Calculated properties

At the PET-OMat-S (machine-learned potential) level, ThTlInF6 in P-6 (+3% biaxial strain in the (0001) plane) (remark: without LO-TO splitting) shows a maximum zone-center phonon frequency (no LO-TO splitting) of 412 1/cm. According to PBEsol, TiNiAl2 in Cmcm (on the lattice of ScNiAl2) has an electronic DOS in a window of about ±0.2 eV centered on the Fermi energy of 0.707 states/eV per atom. According to r2SCAN, Sc2SrBaSe6 in Cm, monoclinic has an average volume per atom of 29.7 Å³ per atom. At the r2SCAN level, MgHg4S4Se in R3m, rhombohedral shows an average volume per atom of 26.0 Å³ per atom. At the PET-OMat-S (machine-learned potential) level, Ga2NSb in Pmc2_1, orthorhombic (remark: without LO-TO splitting) shows a maximum zone-center phonon frequency (no LO-TO splitting) of 499 1/cm. At the LDA level, WCaO4 in I4_1/a, tetragonal shows a calculated VBM–CBM gap of 4.10 eV. According to PBEsol, AlIn7Sb8 in R3m, rhombohedral has a G_VRH of 21.25 GPa, a Young's modulus (Voigt–Reuss–Hill average) of 54.87 GPa, an elastic tensor component C11 of 75.93 GPa, an elastic tensor component C12 of 29.93 GPa, an elastic tensor component C13 of 25.28 GPa and an elastic tensor component C33 of 80.98 GPa. According to r2SCAN, CoCaLiH6 in F-43m, cubic (-1% biaxial strain in the (110) plane) has a ρ_calc of 2.449 g cm⁻³, an average nearest-neighbour interatomic distance of 1.709 Å, a shortest bond length from Ca to its first coordination sphere of 2.369 Å, a d_max from Ca to its first coordination shell of 2.408 Å and a strain along the (110) plane normal of 0.748 %. At the mBEEF level, InFeZr2 in P4/mmm, tetragonal (remark: doubtful: it relaxed to a cell whose proportions differ from the given one's by over 8%) shows a net spin moment of 0.22 μB per atom. At the Hartree-Fock level, SnMg4Se5 in Immm, orthorhombic shows a calculated VBM–CBM gap of 5.90 eV. According to PET-MAD-S 1.6+D3(BJ) (machine-learned potential), InAlSi2S6 in Cm, monoclinic has a G_VRH of 24.09 GPa, a Young's modulus (Voigt–Reuss–Hill average) of 59.15 GPa, a maximum zone-centre vibrational frequency of the computational cell of 584.8 1/cm and a ν (Hill average) of 0.228. At the LDA level, epsilon-SnAg3 shows an electronic DOS in a window of about ±0.2 eV centered on the Fermi energy of 0.279 states/eV per atom. According to HSE06, CdPb4STe4 in R-3m, rhombohedral (at 2 GPa) has a calculated VBM–CBM gap of 0.77 eV. According to r2SCAN, YScInGaN4 in Pm has an average electron effective mass of 0.26 m₀. According to r2SCAN+rVV10, Sn2SSe2Te in P3m1, trigonal has an electronic DOS in a window of about ±0.2 eV centered on the Fermi energy of 0.159 states/eV per atom. According to PBEsol, RhW2C in P6_3/mmc, hexagonal has an electronic DOS in a window of about ±0.2 eV centered on the Fermi energy of 0.587 states/eV per atom, a G_VRH of 133.2 GPa, a Young's modulus (Voigt–Reuss–Hill average) of 349.8 GPa, an elastic tensor component C11 of 478.1 GPa, an elastic tensor component C12 of 183.8 GPa and an elastic tensor component C13 of 242.9 GPa.